First-principles data

1. single Mo adatom on one pseudomorphic layer of Co grown on Rh(111): RPBE (remark: the same calculation in r2SCAN+rVV10 missed its lab check on metal adatoms; the adatom is metastable, as it's lower once it enters or rearranges the surface; it's partly embedded in the top layer; the added element's arrangement is assumed) adsorption energy relative to the free atom (negative = bound) -4.311 eV